| Crystal | System | Theory | Remark | Common logarithm of the rate coefficient in s⁻¹ for crossing the barrier from the adsorbed state at 25 °C | Common logarithm of the rate coefficient in s⁻¹ for crossing the barrier from the adsorbed state at 250 °C | Common logarithm of the rate coefficient in s⁻¹ for crossing the barrier from the adsorbed state at 600 °C |
|---|---|---|---|---|---|---|
| (10-10) α-quartz SiO2 bearing 7.6 vicinal OH groups per nm² | etch step (*O)2Si(OH)2 + H2O(g) + H2O(g) → (*O)Si(OH)3 + *OH + H2O(g) (H2O breaking the Si-O back bond, with a second H2O as the proton's relay; once the site has reacted with 1 H2O), cell area 1.31 nm² | transition-state theory on RPBE//r2SCAN+rVV10 | r2SCAN+rVV10 missed its lab check on barriers; a higher saddle may lie on the way | -19.6 | -6.5 | 0.3 |